Simulation summary

HSE06 predicts that a Nb dopant on a Ga site in wurtzite GaN (net charge: +1, unpaired electrons: 1) (remark: from a small supercell, whose images affect the defect strongly) has a distance between Nb and its nearest N neighbour of 1.97 Å, a bond-stretching force constant k between Nb and its nearest N neighbor of 13.6 eV/Å², a niobium–nitrogen separation for the 2nd to 3rd closest neighbouring nitrogen atoms of 2.00 Å, a Nb–N stretching force constant for the 2nd to 3rd nearest N atoms of 11.4 eV/Å², a distance between Nb and its 4th closest N neighbour of 2.05 Å and a bond-stretching force constant k between Nb and its 4th closest N atom of 10.4 eV/Å².